Compound & Case & Method & Remark & Shortest bond length Zr-O [Å] & Longest bond length Zr-O [Å] & Bond length Zr-F (to the adsorbate) [Å] \\
\hline
pristine (-111) facet of m-ZrO$_{2}$ & surface Zr atom (bonded to 6 O, and to F of the adsorbate; 1.3 Å below the adsorbate-free surface's top heavy atom) beside reacted HF (split into F (on Zr) and H (on O)), adsorbed at a surface density of 0.75 × 10¹⁴ per cm² & r2SCAN+rVV10 & other products may be lower & 2.05 & 2.26 & 2.05 \\